Calculated properties

C (Fd-3m), Mg–C defect pair (Mg_{C}–C_{i}), charge -1, C1 but nearly Cs symmetry, further mode above the host's phonon bands: the highest of 3, largest on a C with 4 C as neighbours by r2SCAN meta-GGA -> harmonic wavenumber ν̃ 1453 cm^-1
HfO2 (Pca21), N on O's site, charge +3, at a 3-fold site of O, C1 symmetry, local vibrational mode: the 2nd highest of 2, an asymmetric O-N-Hf stretch by HSE06 at r2SCAN's lattice (remark: its lab check passed, but had no case like this; may lie within the host's longitudinal optical band) -> harmonic wavenumber ν̃ 908 cm^-1
α-cristobalite SiO2(101) with a single-silanol density of 4.9 nm⁻², gain peak (mostly the rock of CH3 bonded to N; the lower in wavenumber of 2 such) in the infrared difference spectrum (after less before, reacting groups only, field normal to the surface, 20 cm-1 line width) of the step O-SiMe3* + Sn(NMe2)4 → O-Sn(NMe2)3* + SiMe3(NMe2) (earlier: SiMe3(NMe2) binds at O-H and loses NMe2 as HNMe2), in-plane cell area of 1.6 nm² by r2SCAN+rVV10 (remark: such values missed their lab check in r2SCAN+rVV10; the product may have lower forms) -> band position (harmonic approximation) 1110 cm^-1
2H-WSe2, O–H defect pair (O_{Se}–H_{i}), 2H polytype, at the measured lattice, charge +1, C3v symmetry, local vibrational mode: the highest of 4, mainly a stretch of O-H by r2SCAN meta-GGA -> harmonic wavenumber ν̃ 3624 cm^-1, ω_harm (defect H → D) 2639 cm^-1, harmonic LVM frequency with the defect's ¹⁶O replaced by ¹⁸O 3612 cm^-1
β-Si3N4(0001) with NH2 and NH coverages of 6.0 and 6.0 nm⁻², band of the symmetric N-H stretch of NH2 bonded to Hf (the lower in wavenumber of 2 such; one mode per cell) at the reacting site after the step N-HfCl2(NH2)* + NH3 → N-HfCl(NH2)2* + HCl (earlier: HfCl4 binds at N-H and loses Cl as HCl, then NH3 replaces the grafted group's Cl with NH2, releasing HCl), in-plane cell area of 1.5 nm² by GGA-PBEsol (remark: such values missed their lab check in r2SCAN+rVV10; the product may have lower forms) -> band position (harmonic approximation) 3344 cm^-1
bare Mo(110), band of the antisymmetric stretch of H bonded to Mo and Si (mixed with the symmetric stretch of H bonded to Mo and Si; one mode per cell) at the reacting site before the step SiH2* → SiH* + H* (earlier: SiH4 dissociates at its bond to H, then the fragment gives H to the face), 1.1 nm² cell by r2SCAN+rVV10 (remark: such values missed their lab check in r2SCAN+rVV10) -> band position (harmonic approximation) 1046 cm^-1, harmonic wavenumber after deuteration (H → D) 752 cm^-1
hydroxyl-bearing (111) face of Y2O3 (bixbyite structure) with 3.1 OH per nm² in bridging sites, band of the skeletal bend at Mo bonded to Cl and three O (mixed with the skeletal bend at Y bonded to six O; Y-O stretch of O bonded to Mo and Y; 2 modes per cell) at the reacting site after the step O-H* + MoO2Cl2 → O-MoO2Cl* + HCl, in-plane cell area of 1.9 nm² by rev-vdW-DF2 (remark: such values missed their lab check in r2SCAN+rVV10; the product may have lower forms) -> intensity-weighted mean harmonic frequency 322 cm^-1
wurtzite GaN (P63mc), Mg on Ga's site next to Si on Ga's site, charge 0, C1 symmetry, local vibrational mode: the 5th highest of 9, mostly of atoms other than the defect's Si, in a phonon gap by r2SCAN meta-GGA (remark: its lab check passed, but had no case like this) -> harmonic wavenumber ν̃ 524 cm^-1